Relaxed structures from a DFT study of a free-standing (001) film of 6 cation layers cut from anatase (I41/amd) TiO2; 2×2 cell, with 3 × (O replaced by 2 F) on each face per 57 Å² cell

They can include metastable forms, forms that only their symmetry keeps from distorting, and reference structures, such as a clean host or a free molecule. Many lattices were held, and may come from another functional. Learned potentials proposed many of the starting structures, and made any amorphous part.

A film (12 F, 42 O and 24 Ti atoms), relaxed in r2SCAN+rVV10:
78
Lattice="7.5494 0 0 0 7.5494 0 0 0 29.8" pbc="T T F"
F 3.773 7.395 7.016
F 7.545 7.469 7.029
F 3.772 4.021 7.147
Ti 3.775 0.098 8.733
O 0 1.985 8.652
F 0.001 5.57 8.683
Ti -0.001 0.197 8.755
O 3.775 1.891 8.816
Ti 3.775 3.699 8.872
F 3.775 5.716 9.134
Ti 0 3.735 9.181
O 1.89 0.012 9.347
O 5.659 0.011 9.347
O 1.901 3.819 9.393
O 5.649 3.819 9.393
O 0 7.544 10.937
F 3.775 0.043 11.021
O 0 3.743 11.005
O 3.775 3.733 11.035
Ti 1.787 7.542 11.29
Ti 5.762 7.541 11.29
Ti 1.963 3.772 11.358
Ti 5.588 3.772 11.36
O 1.893 1.865 11.725
O 5.658 1.865 11.725
O 1.912 5.677 11.722
O 5.639 5.677 11.723
O 1.889 3.774 13.321
O 5.663 3.774 13.323
O 1.868 7.545 13.305
O 5.683 7.545 13.304
Ti 1.888 1.872 13.708
Ti 5.664 1.871 13.709
Ti 1.889 5.67 13.711
Ti 5.663 5.671 13.713
O 0.002 1.89 14.11
O 3.775 1.875 14.107
O 0.002 5.655 14.108
O 3.776 5.67 14.109
O 1.889 1.904 15.694
O 5.663 1.889 15.691
O 1.889 5.659 15.691
O 5.663 5.674 15.693
Ti 0.001 1.907 16.092
Ti 3.776 1.906 16.092
Ti 0.002 5.658 16.088
Ti 3.775 5.658 16.09
O 0.002 0.005 16.478
O 3.776 0.005 16.479
O 3.796 3.783 16.495
O 7.531 3.783 16.497
O 0.008 1.914 18.076
O 3.773 1.914 18.076
O 0.026 5.651 18.078
O 3.754 5.651 18.078
Ti 0.077 0.007 18.441
Ti 3.703 0.007 18.442
Ti 3.878 3.786 18.511
Ti 7.452 3.787 18.511
O 1.89 0.046 18.765
O 5.665 0.036 18.796
F 1.89 3.735 18.779
O 5.665 3.783 18.863
O 0.017 7.51 20.407
O 3.764 7.51 20.407
O 0.006 3.768 20.453
O 3.775 3.769 20.453
Ti 5.666 0.046 20.619
F 1.89 5.613 20.665
Ti 1.891 0.081 20.929
O 1.89 1.889 20.985
Ti 5.666 3.583 21.046
O 5.665 1.795 21.149
Ti 1.891 3.682 21.067
F 5.665 5.761 21.12
F 1.895 7.307 22.653
F 1.895 3.936 22.784
F 5.671 3.86 22.772
